First-principles data

Calculations on Tl3IBr2 [P-3m1] with r²SCAN+rVV10 yield an average Bader charge of Tl of 0.64 e, an average Bader charge of I of -0.59 e and an average Bader charge of Br of -0.67 e.
Calculations on orthorhombic La1 Sc2 Te4 [Cmcm, orthorhombic] with r²SCAN+rVV10 yield an average Bader charge of La of 1.69 e, an average Bader charge of Sc of 1.63 e and an average Bader charge of Te of -1.24 e.
With r2SCAN meta-GGA, we obtain for cubic Be5 Pt1 [F-43m, cubic] an average Bader charge of Pt of -4.68 e and an average Bader charge of Be of 1.52 e.
With r²SCAN+rVV10, we obtain for BaSrRu2Si2 [P4mm] an average Bader charge of Ba of 1.12 e, an average Bader charge of Sr of 1.19 e, an average Bader charge of Ru of -1.06 e and an average Bader charge of Si of -0.10 e.
Calculations on monoclinic In4 Mn4 S5 Se5 [Cm, monoclinic] with r²SCAN+rVV10 yield an average Bader charge of Mn of 1.28 e, an average Bader charge of In of 1.15 e, an average Bader charge of Se of -0.80 e and an average Bader charge of S of -1.15 e.
Calculations on In3ThI7 [Cm] with r²SCAN+rVV10 yield an average Bader charge of In of 0.65 e, an average Bader charge of Th of 2.23 e and an average Bader charge of I of -0.60 e.
Calculations on tetragonal Ca2 Cu2 Sr1 [P4/mbm, tetragonal] with r2SCAN meta-GGA yield an average Bader charge of Sr of 0.67 e, an average Bader charge of Ca of 1.23 e and an average Bader charge of Cu of -1.57 e.
With r²SCAN+U, we obtain for triclinic MnMoO<sub>3</sub>(SeO<sub>3</sub>)·H<sub>2</sub>O [P-1, triclinic] an average Bader charge of Mn of 1.64 e, an average Bader charge of Mo of 2.83 e, an average Bader charge of H of 0.65 e, an average Bader charge of Se of 2.09 e and an average Bader charge of O of -1.12 e.
Calculations on SrY12Co6 [Im-3] with r2SCAN meta-GGA yield an average Bader charge of Sr of 0.68 e, an average Bader charge of Y of 0.91 e and an average Bader charge of Co of -1.94 e.
With r2SCAN meta-GGA, we obtain for Sr2Pt2Zn [Immm] an average Bader charge of Sr of 1.33 e, an average Bader charge of Pt of -1.35 e and an average Bader charge of Zn of 0.05 e.
Calculations on monoclinic Ag1 Mo1 O5 Tl1 [C2/c, monoclinic] with r2SCAN meta-GGA yield an average Bader charge of Tl of 1.67 e, an average Bader charge of Ag of 0.76 e, an average Bader charge of Mo of 2.71 e and an average Bader charge of O of -1.03 e.
Calculations on hexagonal As2 Cs5 Pt1 [P6<sub>3</sub>/mmc, hexagonal] with r²SCAN+rVV10 yield an average Bader charge of Cs of 0.66 e, an average Bader charge of Pt of -0.88 e and an average Bader charge of As of -1.21 e.
Calculations on monoclinic Mg1 P6 Pa2 Sr3 [C2/m, monoclinic] with r²SCAN+rVV10 yield an average Bader charge of Sr of 1.43 e, an average Bader charge of Pa of 2.03 e, an average Bader charge of Mg of 1.67 e and an average Bader charge of P of -1.67 e.
With r2SCAN meta-GGA, we obtain for tetragonal B2 Cu1 Rh5 Sc2 [P4/mbm, tetragonal] an average Bader charge of Sc of 1.65 e, an average Bader charge of Rh of -0.62 e, an average Bader charge of Cu of 0.02 e and an average Bader charge of B of -0.11 e.
Calculations on orthorhombic Co1 O4 Sb1 [Cmmm, orthorhombic] with r²SCAN+U yield an average Bader charge of Co of 1.61 e, an average Bader charge of Sb of 3.11 e and an average Bader charge of O of -1.18 e.
With r²SCAN+U+rVV10, we obtain for (NH4)2TiF5 [Pnma] an average Bader charge of N of -1.16 e, an average Bader charge of H of 0.51 e, an average Bader charge of Ti of 2.19 e and an average Bader charge of F of -0.79 e.